Computed values

Mn substituting for Cu at the metastable form of the Σ5 (310)[001] symmetric tilt grain boundary in θ-CuAl2, one solute atom per 0.91 nm²; DFT (PBEsol) (remark: not checked against measurements); minimum segregation energy over all sites, relative to a substitutional site in bulk CuAl2 (negative if bound) -0.05 eV